Simulation summary

derived from G0W0 with the Bethe-Salpeter equation (from r2SCAN) run on monoclinic CsGeH₃ (P2₁/m, no. 11) finished: calculated optical bandgap mismatch relative to a target of 3.9 eV = 0.18 eV
r2SCAN+rVV10 run on CrTaF7 (Imma) finished: calculated density = 4.30 g/cc, E_hull (compound itself excluded from the hull) = 40 meV atom⁻¹, cohesion energy = 5.25 eV atom⁻¹
HSE06 hybrid DFT run on lanthanum orthoferrite (LaFeO₃) finished: calculated smallest direct band-gap energy Eg,dir = 3.64 eV, calculated density = 6.65 g/cc, E_hull (compound itself excluded from the hull) = -57 meV atom⁻¹ [expt.: density = 6.656 g/cm³ (orthorhombic perovskite, Pbnm setting, X-ray density)]
r2SCAN+U+rVV10 run on orthorhombic VCa₂O₄ (Cmce, no. 64) finished: average volume per atom = 11.8 Å^3/atom
r2SCAN+U run on tetragonal VCsO₂ (I4̄2d, no. 122) finished: calculated density = 4.74 g/cc
HSE06+D3 run on monoclinic WCs₂O₂F₄ (Cm, no. 8) finished: calculated smallest direct band-gap energy Eg,dir = 6.03 eV, calculated density = 5.50 g/cc
r2SCAN+rVV10 run on orthorhombic Mn₄KAsTe₃ (Amm2, no. 38) finished: average volume per atom = 30.2 Å^3/atom
r2SCAN meta-GGA run on cubic TaK₃Se₄ (I4̄3m, no. 217), no spin finished: average volume per atom = 32.5 Å^3/atom
r2SCAN meta-GGA run on half-Heusler PbAuGd finished: largest atom-resolved magnetic moment = 7.08 μB, Js = 0.00 T, unsigned degree of spin polarisation at EF = 0.0 %, energy change from FM to the most stable non-FM ordering = -15.5 meV per magnetic atom
r2SCAN meta-GGA run on monoclinic Zr₂CaRbF₁₁ (Cm, no. 8) finished: net magnetic moment μ = 0.00 μ_B/atom
r2SCAN meta-GGA run on tetragonal Mn₄CsAsS₃ (I4mm, no. 107) finished: net magnetic moment μ = 0.00 μ_B/atom
r2SCAN+U+rVV10 with independent particles and HSE06's gap, at long wavelengths run on orthorhombic TiOI (Pmmn, no. 59), gap: HSE06, wavelength: 589, thickness: 500 finished: independent-particle refractive index in the long-wavelength limit = 2.24, Δn(ω→0) in the IPA = 0.117
r2SCAN meta-GGA run on NaCuF3 (C2/c) finished: average volume per atom = 11.8 Å^3/atom
DD-r2SCANH with spin-orbit coupling run on monoclinic ThCu₂RaSe₄ (C2/m, no. 12) finished: calculated band gap = 1.88 eV
DFT (PBE) run on cubic InCu₂La (Fm3̄m, no. 225), no spin finished: elastic shear modulus = 23 GPa, elastic modulus (E) = 64 GPa
DFT (PBE) run on tetragonal Cu₂Li₄Te₃ (I4/mmm, no. 139) finished: net magnetic moment μ = 0.00 μ_B/atom